First-principles data

formula, case, method, remark, "Zr 3d5/2 BE (vs. E_vac of the adsorbate-free surface, one-point calibration to experiment) [eV]"
hydroxylated (001) surface of monoclinic ZrO₂ with 7.5 bridging OH groups per nm², "surface Zr atom (bonded to 6 O, and to O of the adsorbate; 1.1 Å below the adsorbate-free surface's top heavy atom) beside reacted acetylacetone (enol) (split into C5H7O2 (on Zr) and H (on O)), adsorbed at an areal density of 0.93/nm²", HSE06 ΔSCF on r²SCAN+rVV10 geometries, "its lab check passed, but had no case like this; its calibration, in a metal, may not carry over; other products may be lower; less sure for a transition metal in a compound", 187.04
Si(100)-(2×1) with the dangling bond of every dimer atom saturated by one F, "Zr atom (bonded to 4 N, and to F of the surface) of intact adsorbed Zr(NMe2)4, adsorbed at an areal density of 0.85/nm²", r²SCAN ΔSCF on r²SCAN+rVV10 geometries, "its lab check passed, but had no case like this; its calibration, in a metal, may not carry over; at best metastable, as a reacted form is lower; less sure for a transition metal in a compound", 186.44
"Si0.5Ge0.5(100)-(2×1), with one H on each dimer atom", "Zr atom (in Cl3Zr; bonded to 3 Cl, and to Si of the surface) of the adsorbed product of the step Si-H* + ZrCl4 → Si-ZrCl3* + HCl, coverage 0.82 per nm²", PBEsol ΔSCF on r²SCAN+rVV10 geometries, "its lab check passed, but had no case like this; one random arrangement of the alloy; its calibration, in a metal, may not carry over; the product may have lower forms; less sure, as electrons probably drifted into a level that the hole pulls down; less sure for a transition metal in a compound", 185.85
"hydroxyl-terminated monoclinic HfO₂ (1̄11) (terminal OH: 2.3 nm⁻², bridging OH: 2.3 nm⁻², H₂O: 2.3 nm⁻²)", "Zr atom (in C6H18N3Zr; bonded to 3 N, and to 2 O of the surface) of the adsorbed product of the step O-H* + Zr(NMe2)4 → O-Zr(NMe2)3* + HNMe2, adsorbed at an areal density of 0.76/nm²", PBEsol ΔSCF on r²SCAN+rVV10 geometries, "its lab check passed, but had no case like this; its calibration, in a metal, may not carry over; the product may have lower forms; less sure for a transition metal in a compound", 185.58
amorphous InGaZnO₄ with a surface OH density of 6.9 nm⁻², "Zr atom (in C4H13N2OZr; bonded to O and 2 N, and to 2 O of the surface) of the adsorbed product of the step O-Zr(NMe2)3* + H2O → O-Zr(NMe2)2(OH)* + HNMe2 (earlier: Zr(NMe2)4 binds at O-H and loses NMe2 as HNMe2), adsorbed at an areal density of 0.86/nm²", PBEsol ΔSCF on r²SCAN+rVV10 geometries, "its lab check passed, but had no case like this; one small patch, and a learned potential made the glass; the surface is metastable, as it has a lower form; its calibration, in a metal, may not carry over; the product may have lower forms; less sure for a transition metal in a compound", 185.55